## digallium pentatelluride in I4/m
r²SCAN+rVV10 results
mean α<sub>L</sub> (1000 K): 12.3 ppm/K
mean α<sub>L</sub> (1300 K): 12.3 ppm/K